Au12TlSn6 [R-3]
functional: r2SCAN+rVV10
shear elastic modulus: 18 GPa
Young modulus: 51 GPa